| Crystal | Symmetry | Functional | Result |
|---|---|---|---|
| Cd2HgZnTe4 | Pm | GGA-PBEsol | hole mass (harmonic mean over directions) 0.092 m_e |
| CoPtAs | P4/nmm | r²SCAN | density 13.22 g/cm³; mean distance to the nearest neighbour 2.345 Å; lattice constant a 3.723 Å; lattice constant c 5.961 Å; mean distance from the Pt site to its first shell of neighbours 2.407 Å |